| Crystal | Space group | Functional | Result | lab value |
|---|---|---|---|---|
| NaB(OH)4 | P2_1/c, No. 14 | r2SCAN and r2SCAN+rVV10 | ε_inf 2.22; ε_ionic 2.33; index of refraction 1.49; refractive index anisotropy (Δn) 0.044; normal-incidence reflectance below the band gap 0.039; electronic contribution to the polarizability 5.79 Å³ per formula unit | NaB(OH)4 (P-1): refractive index = 1.473 (at 589 nm, middle principal value) |
| BaAg2SiTe2Se2 | C2, No. 5 | HSE06 | ε_inf 7.14; index of refraction 2.67; refractive index anisotropy (Δn) 0.240; normal-incidence reflectance below the band gap 0.207; electronic contribution to the polarizability 36.5 Å³ per formula unit | - |